Computed values

1. Ni$_2$B(101) slab in I4/mcm, 8.1-Å-thick slab: PBE+rVV10L (remark: doubtful: it includes the strain energy of another functional's geometry) E$_{surf}$ 2.6 J/m2
2. NaBiS$_2$(11$\bar{2}$0) slab in R$\bar{3}$m, 8.0-Å-thick slab: WC (remark: doubtful: it includes the strain energy of another functional's geometry) E$_{surf}$ 0.4 J/m2
3. Hf$_2$Zr$_3$N$_5$(010) slab in Immm, 6.8-Å-thick slab: PET-OMat-S (machine-learned potential) E$_{surf}$ 1.1 J/m2
4. zinc blende CdS(110) slab, 12.5-Å-thick slab: DFT (LDA) (remark: doubtful: it includes the strain energy of another functional's geometry) E$_{surf}$ 0.5 J/m2